compound, space group, system, theory, remark, result, measured
Ca₂CuO₂Cl₂, I4/mmm, -, LDA, -, density of states within about 0.2 eV of the Fermi energy 0.120 states/eV per atom, -
PtNiAl₂ (100) surface, Pmn2₁, 4.1 Å film, PBE, -, E_surf 1.64 J/m^2, -
FeCoPtNi, P4mm, -, LDA, doubtful, density of states within about 0.2 eV of the Fermi energy 1.207 states/eV per atom; mean carrier speed at the Fermi energy 2.550 10⁵ m/s, -
ordered Ga₀.₅Al₁.₅O₃, R3, "neutral gallium vacancy, 40-atom cell", PBEsol, -, net magnetic moment of the simulation cell (spin only) 3 μ_B; largest atomic spin magnetic moment 0.455 μ_B, -
V, Im-3m, -, PBE, -, "density of states within about 0.4 eV of the Fermi energy 1.632 states/eV per atom; direction-averaged Drude plasma frequency 8.066 eV; bulk resistivity × MFP, directional mean 3.503 10⁻¹⁶ Ω m²", "plasma energy = 4.92 eV (from infrared Drude fit, optical)"
Al2GaP2As, P3m1, "(11-20) surface, 5.9 Å film", SCAN, -, EA 5.11 eV, -
rutile CrO2, P42/mnm, "(001) surface, 7.2 Å film", PBEsol, -, E_surf 1.79 J/m^2, -
Pb₃S₂Se, Imm2, -, AM05, -, calculated E_g (direct) 0.457 eV, -
In₃PAs₂, I-4m2, -, PBEsol, -, elastic constant C44 36.89 GPa; ν (Hill average) 0.295; empirically estimated Vickers hardness 4.210 GPa; longitudinal acoustic velocity (polycrystalline average) 4.244 km/s; transverse elastic wave velocity in the polycrystal 2.287 km/s; Debye temperature from elastic wave velocities 252.5 K, -
WVS2Te2, P3m1, "I substituting for Te (next to 3 V), 1 in 8", PBE+D3(BJ), -, lattice parameter along the a axis 3.330 Å; c-axis lattice parameter 12.59 Å; average distance from the impurity site to the 3 nearest atoms 2.715 Å; change in average atomic volume 0.218 %, -
LuOs2Si2, I4/mmm, "(100) surface, 6.2 Å film", PBEsol, -, E_surf 2.65 J/m^2, -
Pt4O4Se3S, P3m1, -, rVV10, -, compression modulus 84 GPa, -
ordered Sn₀.₂₅Si₀.₂₅Ge₀.₅ (100) surface, Pmn2₁, "4.1 Å film, hydrogen-capped", PBE, doubtful: it includes the strain energy of another functional's geometry, surface energy referenced to the bulk and molecular H₂ 0.285 J/m^2, -
AlBAs₂ (11-20) surface, R3m, 9.3 Å film, r²SCAN, doubtful: it includes the strain energy of another functional's geometry, E_surf 0.67 J/m^2, -
AlCl3, C2/m, -, PBE+D3(BJ), -, m_e* 1.10 m0, -
β-Bi₂Pd (100) surface, -, 8.4 Å film, PBE, -, density of states within about 0.2 eV of the Fermi energy 0.518 states/eV per atom, -
ferroelectric LiTaO₃, -, "neutral lithium vacancy, 40-atom cell", PBEsol, -, net magnetic moment of the simulation cell (spin only) 0.999 μ_B; largest atomic spin magnetic moment 0.105 μ_B, -
ordered NbAs₁.₅P₀.₅, C2/m, -, MACE-MPA-0 (machine-learned potential), -, formation energy from the elements -0.57 eV/atom, -
ordered W₀.₆Mo₀.₄ (010) surface, Fmmm, 6.7 Å film, PBEsol, -, nearest-neighbor distance averaged over all atoms 2.661 Å; extent of the slab's atomic coordinates along the surface normal 4.305 Å; minimum atomic pair distance r_min 2.656 Å, -
β-SiC (110) surface, -, "6.2 Å film, hydrogen-capped", r²SCAN, -, EA 2.48 eV, -
GeP, -, "neutral Ge-on-P antisite (site 3 of 3) in a sheet, 36-atom cell", PBE, -, thickness excluding van der Waals radii 4.998 Å; average nearest-neighbor outward relaxation at the defect site -0.052 Å; max. displacement of host atoms 0.125 Å, -
TaNbCN, Pm, -, PBEsol, -, density of states within about 0.4 eV of the Fermi energy 0.401 states/eV per atom, -
Ga₃AlPAs₃ (010) surface, Cm, 9.9 Å film, r²SCAN, -, E_surf 0.79 J/m^2, -
B₄AlAs₅, Imm2, -, PET-OMAD-S (machine-learned potential), -, volume per atom 15.2 A^3/atom, -
Pt₃NiS₄, Pmmm, -, PBE, -, lattice parameter along the a axis 3.436 Å; lattice parameter b 6.049 Å; c-axis lattice parameter 7.053 Å; mass per unit volume 8.746 g cm⁻³; nearest-neighbor distance averaged over all atoms 2.287 Å; minimum atomic pair distance r_min 2.248 Å, -
δ-WN (11-20) surface, P-6m2, 5.7 Å film, r2SCAN+rVV10, doubtful: it includes the strain energy of another functional's geometry, E_surf 2.25 J/m^2, -
CdZn₂S₂Se (100) surface, Imm2, 6.0 Å film, revPBE, -, EA 3.35 eV, -
Ge₄SSeTe₂, Pm, -, rev-vdW-DF2, -, volume per atom 25.0 A^3/atom, -
AlSb (110) surface, -, 17.6 Å film, PBE, -, EA 4.11 eV, "electron affinity = 3.65 eV (single crystal, (110) face, photoelectric threshold minus gap)"
CoNi, P-6m2, "(11-20) surface, 8.6 Å film", r²SCAN, doubtful: it includes the strain energy of another functional's geometry, E_surf 2.58 J/m^2, -
GaAl₂N₃, P3m1, "neutral nitrogen vacancy (site 3 of 6), 48-atom cell, from the pure elements", PBEsol, -, formation energy 5.37 eV, -
Ru (0001) surface, -, 12.9 Å film, PET-OMat-S (machine-learned potential), -, E_surf 2.45 J/m^2, -